Simulation summary

extra O atom at an interstitial site near the amorphous Al2O3/amorphous In3GaZn2O8 interface, a-Al2O3, 2.9 Å from interface 2, neighbours 2 Al + 1 In at q = +2, 2 Al + 1 Zn at q = -2 | TASK (remark: one site in one model; includes a wider rearrangement of the stack; the defect moves or rebonds away from this site; its depth differs with its charge; the same calculation in HSE06 missed its lab check) | effective correlation energy U_eff at charge state +1: 0.36 eV